O-site N in amorphous In-Zn mixed oxide ([In]:[Zn] = 1:1) (for EF at the conduction band minimum and ½N2 and ½O2 reservoirs, at the oxygen site formerly bound to zinc at 1.86 and 1.88 Å and indium at 2.07 Å) was studied in r²SCAN (remark: a learned potential made the glass; not checked against measurements, and a related check on crystals missed; one site in one model), where its E_form, charge state +1 equals 4.99 eV and its E_form, charge state -1 equals 4.34 eV. Within RPBE//rev-vdW-DF2, the Si(CH3)2 adsorbate on Ru(0001) (remark: the same calculation in rev-vdW-DF2 missed its lab check) is found to have a formation energy w.r.t. CH4(g) + SiH4(g) + H2(g) of 0.01 eV.